DFT-r2SCAN predicts that an Ag2InAlTe4(010) slab (Pmn2_1) has an E_surf of 0.14 J m⁻².